the aqueous cleavage of the Si-Si bond of Si(SiH3)F2-SiH3 (a cluster model of silicon) by HF2⁻, 1 further explicit water, etchant at 1 mol/L, associative path by ωB97M-V/SMD//B3LYP-D4 (remark: this method missed its lab check; with so few waters the barrier may be far off) → free energy of activation ΔG_act (25 °C, max. rise from reactants or any prior minimum) 54.0 kJ/mol, log10 of the Eyring rate constant per bond (s⁻¹) at 25 °C and 1 M etchant 3.3, decimal logarithm of the second-order Eyring rate coefficient per bond in dm³ mol⁻¹ s⁻¹ at 25 °C and infinite dilution 4.1
Si-O bond-breaking step in wet etching of SiO₂ (modeled by the Si(OH)₂F-OSi(OH)₃ cluster) by liquid water, alternative associative route rather than the lowest found, in neat water with 2 additional explicit waters by LC-ωPBE-D3(BJ)/SMD//B3LYP-D4 (remark: this method missed its lab check) → free energy of activation ΔG_act (25 °C, max. rise from reactants or any prior minimum) 58.7 kJ/mol
Si–O bond cleavage in Si(OSiH₃)(OH)₂-OSiH₃ (a cluster model of SiO₂) by HF₂⁻ in aqueous solution, no extra explicit waters, [etchant] = 1 mol/L, by an associative mechanism by DLPNO-CCSD(T)/CBS//B3LYP-D4 plus ωB97M-V/SMD solvation (remark: this method missed its lab check; with so few waters the barrier may be far off) → free energy of activation ΔG_act (25 °C, max. rise from reactants or any prior minimum) 38.7 kJ/mol, log10 of the Eyring rate constant per bond (s⁻¹) at 25 °C and 1 M etchant 6.0
acid hydrolysis of the Ge–Si bond in the SiGe cluster model GeH₂(OH)-SiH₃ by aqueous H₃O⁺, direct mechanism with no adduct intermediate, 3 additional explicit waters, etchant concentration 1 mol/L by PBE0-D3(BJ)/SMD//B3LYP-D4 (remark: this method missed its lab check; probably too high, as the hydronium must stay beside the bond; ωB97M-V's barriers for Ge and SiGe are far above those from measured etch rates) → free energy of activation ΔG_act (25 °C, max. rise from reactants or any prior minimum) 191.3 kJ/mol, log10 of the Eyring rate constant per bond (s⁻¹) at 25 °C and 1 M etchant -20.7
aqueous cleavage of the Si-C bond of Si(OH)₃-C₂H₅ (a cluster model of a low-k film, as made or after a plasma) by acid hydrolysis with H₃O⁺, dissociative reaction path, 1 M etchant, 3 added explicit waters by ωB97M-V/SMD//B3LYP-D4 (remark: this method missed its lab check; probably too high, as the hydronium must stay beside the bond) → free energy of activation ΔG_act (25 °C, max. rise from reactants or any prior minimum) 171.1 kJ/mol, log10 of the Eyring rate constant per bond (s⁻¹) at 25 °C and 1 M etchant -17.2, decimal logarithm of the second-order Eyring rate coefficient per bond in dm³ mol⁻¹ s⁻¹ at 25 °C and infinite dilution -17.2
the aqueous cleavage of the Si-N bond of Si(NH2)3-NH2 (a cluster model of silicon nitride) by H3PO4, 1 further explicit water, etchant at 1 mol/L, associative path by r²SCAN-D4/SMD//B3LYP-D4 (remark: this method missed its lab check; ωB97M-V's Si-N barriers are far below those from measured etch rates) → free energy of activation ΔG_act (25 °C, max. rise from reactants or any prior minimum) 43.5 kJ/mol, log10 of the Eyring rate constant per bond (s⁻¹) at 25 °C and 1 M etchant 5.2
oxidation of the Si-Si bond in the SiH(OSiH₃)(SiH₃)-SiH₃ cluster (a model for the native oxide of silicon) by H₂O₂ in the presence of NH₃ in aqueous medium, 3 additional explicit water molecules, 1 M preassociated etchant, stepwise oxidation by ωB97M-V/C-PCM//B3LYP-D4 (remark: this method missed its lab check) → free energy of activation ΔG_act (25 °C, max. rise from reactants or any prior minimum) 55.9 kJ/mol, log10 of the Eyring rate constant per bond (s⁻¹) at 25 °C and 1 M preassociated etchant 3.0
oxidation of the Si–Ge bond in SiGe (modeled as a Si(GeH₃)₂(OH)-GeH₃ cluster) by H₂O₂ together with F⁻ in aqueous solution, 3 additional explicit water molecules, 1 M preassociated etchant, stepwise oxidation by LC-ωPBE-D3(BJ)/SMD//B3LYP-D4 (remark: this method missed its lab check; ωB97M-V's barriers for Ge and SiGe are far above those from measured etch rates) → free energy of activation ΔG_act (25 °C, max. rise from reactants or any prior minimum) 105.6 kJ/mol, log10 of the Eyring rate constant per bond (s⁻¹) at 25 °C and 1 M preassociated etchant -5.7
the aqueous cleavage of the Ge-Ge bond of Ge(GeH3)2(OH)-GeH3 (a cluster model of germanium) by water (helped by H3PO4), 3 further explicit waters, etchant at 1 mol/L, direct path with no adduct by LC-ωPBE-D3(BJ)/SMD//B3LYP-D4 (remark: this method missed its lab check; ωB97M-V's barriers for Ge and SiGe are far above those from measured etch rates) → free energy of activation ΔG_act (25 °C, max. rise from reactants or any prior minimum) 155.4 kJ/mol, log10 of the Eyring rate constant per bond (s⁻¹) at 25 °C and 1 M etchant -14.4
aqueous oxidation of the Si-Si bond of Si(OSiH3)(SiH3)(OH)-SiH3 (a cluster model of silicon with oxygen) by peracetic acid, 3 further explicit waters, etchant at 1 mol/L, a second alternative to the lowest path found, one-step oxidation by PBE0-D3(BJ)/SMD//B3LYP-D4 (remark: this method missed its lab check) → free energy of activation ΔG_act (25 °C, max. rise from reactants or any prior minimum) 75.5 kJ/mol
Si–Sn oxidation reaction between HO₂⁻ and the SiH₃–SnH₃ molecular cluster model of SiGeSn in aqueous solution, microsolvated by 3 additional H2O, c(etchant) = 1 mol/L, oxidation in multiple steps by LC-ωPBE-D3(BJ)/SMD//B3LYP-D4 (remark: this method missed its lab check) → free energy of activation ΔG_act (25 °C, max. rise from reactants or any prior minimum) 64.7 kJ/mol, log10 of the Eyring rate constant per bond (s⁻¹) at 25 °C and 1 M etchant 1.5
aqueous oxidation of a corner SiF-Si linkage in an H-terminated 10-atom Si cluster that represents the (111) surface, by H₂O₂ in the presence of HCl, 3 additional explicit water molecules, 1 M preassociated etchant, stepwise oxidation by r²SCAN-D4/SMD//B3LYP-D4 (remark: this method missed its lab check) → free energy of activation ΔG_act (25 °C, max. rise from reactants or any prior minimum) 80.7 kJ/mol, log10 of the Eyring rate constant per bond (s⁻¹) at 25 °C and 1 M preassociated etchant -1.3